Computed values

We ran HSE06 on r²SCAN geometries on a Ga atom (bonded to 4 O at 1.78 to 1.88 Å) in a-In–Ga–Zn–O with cation ratio In:Ga:Zn = 2:1:1 (defect-free, quenched sample 5) (remark: such values missed their lab check; a learned potential made the glass) and found that its quadrupole interaction constant C_Q of the ⁷¹Ga nucleus is -18.9 MHz.